First-principles data

Calculations on FrInP2S7 (C2) with r2SCAN+rVV10 shifted to the HSE06 gap yield a direct absorption edge (α = 1 μm⁻¹) of 3.37 eV, a calculated E_onset − Eg of 0.25 eV, a direct absorption edge (α = 10 μm⁻¹) of 3.58 eV, a linear absorption coefficient (direct transitions, 589 nm) of 0.00 per μm and an ideal solar cell efficiency η (thickness L = 0.5 μm, direct absorption) of 2.3 %.